Simulation summary

ωB97X-D3(BJ) gives gaseous MoF5(hmds) (name: (bis(trimethylsilyl)amido)pentafluoromolybdenum) a shortest Mo-F distance (center to ligand) of 1.848 Å, a longest Mo-F distance (center to ligand) of 1.879 Å, a Mo-N distance of 1.858 Å, a smallest F-Mo-F angle of 85 degrees, a largest F-Mo-F angle of 176 degrees and a smallest F-Mo-N angle of 92 degrees.

rev-vdW-DF2 predicts that Co(tmeda)(C2H4)Cl adsorbed on Co(0001) (tmeda: tetramethylethylenediamine) (remark: a bond is so stretched that an adsorbate may be little more than its pieces; some starts fell apart, so it may be short-lived) has a shortest bond from adsorbate Co to surface Co of 2.25 Å, a shortest bond from adsorbate C to surface Co of 2.07 Å, a shortest bond from adsorbate Cl to surface Co of 2.35 Å, a Co-C bond length within the adsorbate of 2.07 Å, a longest C-C bond length within the adsorbate of 1.53 Å and a longest C-N bond length within the adsorbate of 1.49 Å.

r2SCAN ΔSCF on r2SCAN+rVV10 geometries predicts that an N atom (bonded to H and 2 C, and to Ge of the surface) of intact adsorbed HNMe2 on bare Ge(100) slab with p(2×2) dimer buckling (coverage 0.78 per nm²) (remark: not checked against measurements) has a core-level N 1s binding-energy shift (relative to N bonded to H and 2 C in gaseous HNMe2) of 0.82 eV, an initial-state part of the N 1s shift (relative to N bonded to H and 2 C in gaseous HNMe2) of 3.53 eV and a final-state (screening) part of the N 1s shift (relative to N bonded to H and 2 C in gaseous HNMe2) of -2.71 eV.

RPBE predicts that Mo solute at the fcc Ir Σ3 (112)[1-10] STGB (1.38 solute atoms per nm²) (remark: the same calculation in r2SCAN missed its lab check; the solute's site lies off the boundary plane) has a segregation energy from its most stable site in bulk Ir (negative if bound) (most stable site) of 0.08 eV.

RPBE + transition-state theory with a kT/h prefactor predicts that a near-interface O dangling bond back-bonded to three Hf for amorphous HfO2 on monolayer MoS2 (1.4 Å into the amorphous HfO2 from interface 2, total charge 0, reaction: O-H + H′2 → O-H′ + HH′) (remark: one path at one site in one model; more than one step, with one saddle converged; not checked against measurements) has a log10 of the zero-point-corrected forward rate per second (at 125 °C) of 1.3, a log10 of the zero-point-corrected forward rate per second (at 400 °C) of 6.3, a log10 of the zero-point-corrected reverse rate per second (at 125 °C) of 1.3 and a log10 of the zero-point-corrected reverse rate per second (at 400 °C) of 6.3.

LAK on r2SCAN geometries gives the P-4m2 phase of Si3Ge with bismuth substituted for 1.04% of its silicon atoms (3.8×10²⁰ dopants per cm³) (ordered alloy, periodic array of neutral dopants, site beside 2 Si and 2 Ge, at the undoped r2SCAN lattice, site symmetry mm2, no spin-orbit coupling) (remark: not checked against measurements; another form is close in energy, and other methods may prefer it) a band velocity relative to the undoped band's (corrected for the array's band folding, at the Fermi surface) of 0.95, a spectral weight kept by the unfolded band (at the Fermi surface) of 86 %, a share of the band on Bi (at the Fermi surface) of 4.7 % and a share of the band on the replaced atom before doping (at the Fermi surface) of 0.7 %.

r2SCAN+rVV10 gives the reaction SiH4(g) → SiH3* + H* (dissociative adsorption; SiH3 goes to the N atom and H to the In atom) at two bonded surface atoms (bare In and bare N) on clean InN(11-20) (1.40 nm² cell) a length of the new Si-N bond in the product of 1.71 Å and a length of the new H-In bond in the product of 1.72 Å.

r2SCAN+rVV10 gives an isolated slab with 6 metal-atom layers built from bulk ferroelectric Pca21 Hf0.5Zr0.5O2 in the (010) orientation (polar axis c, Hf and Zr in alternate planes, 1×2 cell, bare) (remark: the same calculation in HSE06 missed its lab check; it may have no barrier to the lower form; only metastable; the k-mesh can miss a band edge) an ionisation energy (from the bulk band edge, face with the higher vacuum level) of 8.49 eV and an ionisation energy (from the bulk band edge, face with the lower vacuum level) of 7.69 eV.

LC-ωPBE-D3(BJ)/SMD//B3LYP-D4 predicts that aqueous-phase scission of the silicon–oxygen bond in Si(OH)2F-OSi(OH)3 (a molecular model for SiO2) by H3PO4 (1 further explicit water, etchant at 1 mol/L, associative path) (remark: this method missed its lab check; in ωB97M-V/SMD it lies below a neighboring minimum, so is no barrier from that side) has a Gibbs energy of the first transition state relative to the separated reactants (Si-O forms, 25 °C) of 15.8 kJ/mol.

r2SCAN with half a core hole predicts that an O atom (neighbours Ga at 1.99 Å (which has 5 O), Zn at 2.00 Å (6 O), Zn at 2.04 Å (4 O), Ga at 2.05 Å (5 O)) in amorphous Ga-Zn oxide (Ga:Zn = 1:1) (defect-free, quenched sample 4, 1 eV broadening, energy scale calibrated to ZnO's measured peak) (remark: such values missed their lab check; a learned potential made the glass) has an onset of the O K-edge absorption (where the cross-section reaches 0.25 Mb) of 532.03 eV, a centroid of the O K-edge absorption (over 528 to 548 eV) of 539.28 eV, a peak energy of the O K-edge absorption (1st of 2 peaks) of 533.9 eV and a peak energy of the O K-edge absorption (2nd of 2 peaks) of 540.6 eV.

DD-RSH-CAM gives a vanadium-on-Nb substitution in ferroelectric lithium niobate (space group R3c) a distance from the V atom to its nearest neighbour, O (charge +4) of 1.62 Å, a displacement of the V atom from the lattice site (charge +4) of 0.71 Å, a distance from the V atom to its nearest neighbour, O (charge +3) of 1.64 Å, a displacement of the V atom from the lattice site (charge +3) of 0.51 Å, a distance from the V atom to its nearest neighbour, O (charge +2) of 1.64 Å and a displacement of the V atom from the lattice site (charge +2) of 0.39 Å.

r2SCAN predicts that the 18 In atoms in amorphous indium gallium zinc oxide with an atomic ratio of In:Ga:Zn = 1:2:1 (defect-free, quenched sample 8) (remark: such values missed their lab check, which had only other elements; a learned potential made the glass) has a mean size of the quadrupole coupling C_Q of ¹¹⁵In (over all) of 217 MHz, a mean size of the quadrupole coupling C_Q of ¹¹⁵In (over the 7 bonded to 5 O) of 260 MHz and a mean size of the quadrupole coupling C_Q of ¹¹⁵In (over the 11 bonded to 6 O) of 190 MHz.